Formula; Symmetry; System; Method; Result
Rh2AgSn4 (10-11); R-3m, rhombohedral; film 10.9 angstroms in thickness; r2SCAN; work function 4.41 eV
HfNb2WN4; P-6m2, hexagonal; neutral N self-interstitial (N_i), supercell size: 32 atoms; LAK; density of states within about 0.4 eV of the Fermi level 0.289 states/eV per atom